revPBE+D3(BJ) predicts that cinnabar (HgS) (P3221) (under biaxial strain of -1% in the (0001) plane) has an E(ε) − E(0) of 0.643 meV/atom and an average in-plane stress (σxx + σyy)/2 (tensile > 0) of -0.474 GPa.
PET-OMAD-S (machine-learned potential) predicts that Al2Cr3TiC2 (P3m1) (+1.2% uniaxial strain parallel to [11-20]) has an E(ε) − E(0) of 1.290 meV/atom and a uniaxial tensile stress (negative in compression) of 2.929 GPa.
PBE+D3(BJ) gives WMoSe4 (Pmmn) (+1% uniaxial strain along [010], other dimensions held) an E(ε) − E(0) of 0.383 meV/atom and a uniaxial tensile stress (negative in compression) of 0.603 GPa.
GGA-PBEsol gives TiHfPb2O6 (Fm-3m) (uniaxially strained by +2.4% along [110], zero transverse strain) an E(ε) − E(0) of 4.404 meV/atom and a uniaxial tensile stress (negative in compression) of 5.051 GPa.
MACE-MPA-0 (machine-learned potential) predicts that YLa3O6 (P3m1) (-1% uniaxial strain parallel to [1-100]) has an E(ε) − E(0) of 0.084 meV/atom and a uniaxial tensile stress (negative in compression) of -0.211 GPa.
PET-OMat-S (machine-learned potential) gives Co2Ir (Immm) (under biaxial strain of +3% in the (010) plane) an E(ε) − E(0) of 16.01 meV/atom and an average in-plane stress (σxx + σyy)/2 (tensile > 0) of 6.850 GPa.
PET-OMAD-S (machine-learned potential) predicts that MgZn3O4 (P3m1) (+1% biaxial strain in the (0001) plane) has an E(ε) − E(0) of 1.538 meV/atom and an average in-plane stress (σxx + σyy)/2 (tensile > 0) of 2.043 GPa.
PET-OMAD-S+D3(BJ) (machine-learned potential) gives Cd2SeTe (P3m1) (biaxially strained by +2.4% in the (0001) plane, cell otherwise fixed) an E(ε) − E(0) of 11.31 meV/atom and an average in-plane stress (σxx + σyy)/2 (tensile > 0) of 2.380 GPa.